| compound | system | functional | remark | result |
|---|---|---|---|---|
| In-doped wurtzite CdS (P6₃mc) with In on 1.39% of the Cd sites (2.8×10²⁰ cm⁻³) | periodically repeated neutral impurity, at the pure host's r2SCAN+rVV10 lattice constants, SOC not included | LAK on r2SCAN geometries | not checked against measurements | Fermi level referenced to the CBM in the charged, jellium-compensated undoped cell with as many conduction electrons 0.625 eV |
| lanthanum-doped cubic SrTiO$_{3}$ (space group Pm-3m), 6.25% Sr-site substitution, 1.0×10²¹ cm⁻³ | periodic dopants in charge state q = 0, undoped lattice parameters from r2SCAN, w/o SOC | r2SCAN | not checked against measurements; forms that distort the whole host were lower | Fermi level referenced to the CBM in the charged, jellium-compensated undoped cell with as many conduction electrons 0.153 eV |
| yttrium-doped R3m InGaZnO$_{4}$ with a dopant concentration of 1.4×10²¹ cm⁻³ (11.1% of the zinc sites) | Ga and Zn ordered into separate layers, periodic impurities in the neutral charge state, lattice vectors from r2SCAN before doping, SOC off | HSE06 on r2SCAN geometries | not checked against measurements | Fermi level referenced to the CBM in the charged, jellium-compensated undoped cell with as many conduction electrons 1.374 eV |
| Br-doped 2H-MoTe$_{2}$ (P63/mmc) with 1.56% of Te sites substituted (4.1×10²⁰ cm⁻³) | no SOC, bulk layered, periodic neutral dopants at the undoped r2SCAN+rVV10 lattice constants, 3m site | LAK on r2SCAN+rVV10 geometries | not checked against measurements; another form is close in energy, and other methods may prefer it | E$_{F}$ − E$_{C}$ (rigid-band approximation, undoped host at the same electron concentration) 0.105 eV; DOS(E$_{F}$) of the pristine host under equivalent rigid-band electron doping 6.2e+21 per eV per cm³ |